Computed values

transition-state theory on HSE06-D3(BJ)//r2SCAN+rVV10 predicts that the reaction Ru(tmm)(CO)3 → Ru(tmm)(CO)2* + CO (Ru(tmm)(CO)3 = tricarbonyl(trimethylenemethane)ruthenium) at a full inhibitor layer of benzoic acid (bound by PhCOOH + OH* → C7H5O2* + H2O; 0.7 per nm²) on methylated amorphous SiO2 with 2.8 × 10¹⁴ Si-CH3/cm² and 1.4 × 10¹⁴ OH/cm² (SiOCH model) (1.45 nm² cell, gas at 10 Pa) (remark: not checked against measurements; one patch of a glass that a learned potential made; the slab may have a lower form; with estimated vibrations) has a Arrhenius activation energy of the reaction from the adsorbed state (250 °C) of 1.73 eV, a log10 of the rate constant of the reaction from the adsorbed state in s⁻¹ (250 °C) of -3.6, a log10 of the reverse rate constant in s⁻¹ (250 °C) of 8.5, a Arrhenius activation energy of desorption of the gaseous product (250 °C) of 0.34 eV, a log10 of the rate constant of desorption of the gaseous product in s⁻¹ (250 °C) of 10.7 and a log10 of the reaction probability per collision (250 °C) of -15.6.